DFT results

Crystal & Case & Theory & Remark & Result \\
\hline
β-ZrF4(100) with one additional formula unit of ZrF4 & reaction Zr* + 4 F* + 4 iPrOH(g) → Zr(OiPr)4(g) + 4 HF(g) at the added Zr atom (originally bonded to 6 F), 1.54 nm² supercell & rev-vdW-DF2//r2SCAN+rVV10 & r2SCAN+rVV10 missed its lab check on which materials etch & overall reaction energy per atom removed 3.05 eV \\
4H-carborundum & titanium–magnesium complex (Ti_Si–Mg_Si), 4H polytype, charge -1, spin 1/2, on the quasi-cubic site of Si and the quasi-cubic site of Si, about C1 symmetry, nucleus: Mg with 4 C at 2.07 to 2.18 Å, part of the defect, 2.18 Å from the atom with the most spin & r2SCAN on HSE06 geometries & - & quadrupole coupling eQVzz/h of ²⁵Mg 14.6 MHz; net spin on the atom (in its Voronoi cell) 0.050 electrons \\
amorphous In-Ga-Zn-O (In:Ga:Zn = 4:1:1) & In atom (bonded to 5 O; 3.17 Å from the defect) at an O vacancy holding two H (charge 0; as two H on metals; the missing O was bonded to 4 In; nearest metals In at 2.1 Å, In at 2.2 Å, In at 2.3 Å, In at 2.4 Å and Ga at 3.2 Å) & r2SCAN meta-GGA & not checked against measurements; a learned potential made the glass; with the core hole its sign may differ & initial-state In 1s binding-energy shift (relative to its element's mean in the defect-free film) -0.31 eV; initial-state In 1s binding-energy shift (relative to the same atom without the defect) 0.12 eV \\
Si₂=N• dangling bond with added H near the polar-face Si3N4/Al0.25Ga0.75N interface & Al0.25Ga0.75N(0001) metal face/a-Si3N4 interface 1, 5.4 Å into the Si3N4 & r2SCAN meta-GGA & one site in one model; shallow levels aren't counted; a lower structure may be missing; a form with H as a separate proton is probably lower; a stable charge may be missing & stable charge with the Fermi level at the VBM of Al0.25Ga0.75N 1 e; stable charge with the Fermi level at the CBM of Al0.25Ga0.75N 0.00 e \\
hafnon (hafnium orthosilicate) & scandium on the hafnium site (Sc_Hf), charge 0, spin 1/2, about C1 symmetry, nucleus: O with 1 Si at 1.63 Å, 1 Sc at 2.17 Å and 1 Hf at 2.20 Å, 2.62 Å from the atom with the most spin & r2SCAN on HSE06 geometries & a lower, rearranged state exists; in a test radical the isotropic part was over 25% off the all-electron value & isotropic ¹⁷O hyperfine coupling a -5.98 MHz; axial ¹⁷O hyperfine coupling b (A∥ = a + 2b) -3.38 MHz \\
Zn(C2H5)2 adsorbed on Pt(111) & - & r2SCAN+rVV10//rev-vdW-DF2 & the same calculation in rev-vdW-DF2 missed its lab check; some starts fell apart, so it may be short-lived & adsorption energy (negative if bound) -1.93 eV; formation energy (against Zn(s), CH4(g) and H2(g)) 2.29 eV \\
Mo(110)-(2×1)-O (θ = 1/2, 3-fold hollow sites) & N atom (in C9H24N3Zr; bonded to 2 C and Zr; one of 2 alike) of reacted Zr(NEtMe)4 (split into C9H24N3Zr (on Mo and O) and C3H8N (on Mo)), 0.55 nm⁻² coverage & r2SCAN on r2SCAN+rVV10 geometries & other products may be lower & Bader charge of N (ground state) -1.28 e; Bader charge of N (with the core hole, counting its charge) -1.20 e; adsorbate's gain of Bader electrons with the core hole (which overstates the charge transfer) 0.53; range of the initial-state N 1s shifts over the like atoms (highest less lowest) 0.10 eV \\
monoclinic hafnium dioxide & yttrium–titanium complex (Y_Hf–Ti_Hf), charge 0, spin 1/2, about C1 symmetry, nucleus: Ti with 6 O at 1.84 to 2.15 Å, part of the defect, 2.79 Å from the atom with the most spin & DD-PBE0 on HSE06 geometries & transition-metal guests' couplings missed their lab check; a lower, rearranged state exists & isotropic ⁴⁷Ti hyperfine coupling a 1.42 MHz; axial ⁴⁷Ti hyperfine coupling b (A∥ = a + 2b) 0.08 MHz \\
dehydroxylated α-quartz SiO2(0001) with a siloxane-bridge termination & band of the antisymmetric C-H stretch of CH3 bonded to Si (6 modes per cell) at the reacting site after the step SiMe3(NMe2) → SiMe3* + NMe2*, 1.4 nm² surface cell & rev-vdW-DF2 & such values missed their lab check in r2SCAN+rVV10; the product may have lower forms & harmonic wavenumber (intensity-weighted mean) 3016 cm-1 \\
bare AlN(10-10) slab & etch step CH2F2(g) → CH2 (on 1 N) + 2 F (each on 1 Al), with the surface's Al-N formed, and Al-N parted (CH2F2 breaking its C-F bond), cell area 0.93 nm² & rev-vdW-DF2//r2SCAN+rVV10 & not checked against measurements; crowded by its periodic images & activation barrier (from the adsorbed state) 0.75 eV; transition-state energy (relative to the separated reactants) -0.08 eV; reverse barrier 5.26 eV \\
magnesia & cadmium on the magnesium site (Cd_Mg), total magnetic moment 1 μB for q = +1 and 0 μB for q = 0 & HISS & such values missed their lab check & vertical emission energy if radiative (electron capture at charge +1) 6.25 eV; vertical photoionization energy (hole release from charge +1) 1.56 eV \\
amorphous In-Ga-Zn-O (In:Ga:Zn = 5:1:3) & Ga atom (bonded to 5 O at 1.82 to 2.25 Å), pristine structure from quench run 6 & r2SCAN meta-GGA & such values missed their lab check; a learned potential made the glass; the sign means little, as η is near 1 & quadrupole coupling C_Q of ⁷¹Ga -18.6 MHz; field-gradient asymmetry η 0.98 \\
SiHCl3* → SiHCl2* + Cl* on Si-terminated tetragonal WSi2(112) with 8.0 Cl/nm² preadsorbed & supercell area of 1.24 nm² & harmonic transition-state theory on r2SCAN+rVV10//rev-vdW-DF2 & the same calculation in rev-vdW-DF2 missed its lab check on clean surfaces' barriers; the surface itself rearranges; the layer rearranges into a lower form than its reference; the layer has a lower arrangement that the search missed; counts from the reactant's rearranged layer; the top may be too high, as its layer is in a higher form than the reactant's; may include a further rebuilding of the surface & log10 of the forward rate constant in s⁻¹ (200 °C) -30.4; log10 of the forward rate constant in s⁻¹ (300 °C) -23.0; log10 of the forward rate constant in s⁻¹ (400 °C) -17.8 \\
bare (110)-oriented tantalum surface & surface Ta atom (bonded to H and 10 Ta, and to C of the adsorbate; 0.2 Å above the adsorbate-free surface's top heavy atom; one of 2 alike) beside reacted Ru(EtCp)2 (split into C14H17Ru (on Ta) and H (on Ta)), 0.81 nm⁻² coverage & RPBE ΔSCF on r2SCAN+rVV10 geometries & its lab check passed, but had no case like this; other products may be lower & core-level Ta 4f7/2 binding energy (from the Fermi level, calibrated to one measured line) 22.03 eV; core-level Ta 4f7/2 binding-energy shift (relative to the substrate's own line) 0.47 eV \\
dangling bond of Si3≡Si• type near the Si(001)/HfSiO4 interface & 0.6 Å into the Si from interface 1, the upper (001) face of Si against HfSiO4, total charge 0, reaction: Si• + HF → Si-F + H & RPBE & one path at one site in one model; the released atom ends up bonded, not free; the climb out of an intermediate well exceeds this barrier; more than one step, with one saddle converged; not checked against measurements & reverse barrier 0.36 eV \\
HfH(NH2)Cl2(a) → HfHCl2(a) + NH2(a), HfN(100), Hf/N termination & - & rev-vdW-DF2 & - & Hf-N distance in the transition state (breaking bond) 3.24 Å; magnitude of the transition state's imaginary frequency (rigid slab) 133 cm-1; net Bader charge on the adsorbate in the transition state -1.17 e; zero-point correction to the forward barrier -0.02 eV \\